glassy Si–N–H (55 at.% Si, 8 at.% N and 37 at.% H, mass density 2.044 g cm⁻³) was studied in r2SCAN meta-GGA (remark: a learned potential made the glass), where its static relative permittivity equals 11.1.